Simulation summary

Mo3 Ti2 [C2/m, monoclinic] | DFT (PBEsol) | formation energy from the elements: -0.1 eV/atom
Co10 Ta5 V1 [Immm, orthorhombic] | hybrid DFT (HSE06) (remark: doubtful: it includes the strain energy of another functional's geometry) | formation energy from the elements: 0.0 eV/atom